DFT results

Compound & Symmetry & Case & Theory & Remark & Result \\
\hline
Mg$_{5}$Sn$_{2}$ & C2/c & neutral Sn monovacancy (V$_{\mathrm{Sn}}$), supercell size: 28 atoms & SCAN+rVV10 & - & density of states N(E) averaged over approximately E$_{F}$ ± 0.4 eV 0.369 states/eV per atom \\
Ga$_{2}$MgTi$_{2}$ & P4/mbm & - & r2SCAN-L & - & theoretical band gap E$_{g}$ 0.00 eV \\
GeSeTe$_{3}$Zr & Cmc2$_{1}$ & - & HISS+SOC & - & theoretical lowest direct bandgap 1.292 eV; direction-averaged hole mass m$_{h}$ (harmonic mean) 0.487 m_e \\
LaRu$_{2}$Sb$_{2}$ & - & film, in (101) orientation,, film thickness ~8 Å, plane indexed on the ordered lattice, Bi replacing the outermost Sb atoms & MS0 & - & density of states N(E) averaged over approximately E$_{F}$ ± 0.2 eV 0.657 states/eV per atom \\
AgF$_{6}$Fr$_{2}$K & Fm$\bar{3}$m & neutral F monovacancy (V$_{\mathrm{F}}$), 30-atom simulation cell, with respect to the elemental phases & SG4 & doubtful: it includes the strain energy of another functional's geometry & formation energy E$_{f}$ 1.38 eV \\
Pb$_{2}$SeTe & R3m & (11$\bar{2}$0) surface plane, 4.3 Å thick film & GGA-PBEsol & - & IP 4.82 eV \\
La4MgIn3 & R-3m & - & vdW-DF-cx & - & density of states N(E) averaged over approximately E$_{F}$ ± 0.4 eV 0.867 states/eV per atom \\
lutetium oxyselenide (Lu$_{2}$O$_{2}$Se) & P6$_{3}$/mmc & (11$\bar{2}$0) surface plane, 3.7 Å thick film & HSE & - & EA 2.82 eV \\
CS$_{5}$Y$_{5}$ & C2/m & (100) surface plane, 17.2 Å thick film & r²SCAN & - & work function Φ 3.18 eV \\
Ga$_{4}$Pd$_{2}$Sc$_{3}$ & P$\bar{6}$ & - & r²SCAN & doubtful & length of lattice vector a 7.164 angstrom; length of lattice vector c 3.510 angstrom \\
In$_{3}$Rh$_{2}$Sc$_{3}$ & P$\bar{6}$2m & (10$\bar{1}$0) surface plane, 6.4 Å thick film & r²SCAN & - & work function Φ 3.63 eV \\
AsNTi$_{2}$ & R3m & (11$\bar{2}$0) surface plane, 9.4 Å thick film & r²SCAN & - & surface energy per unit area 1.84 J/m2 \\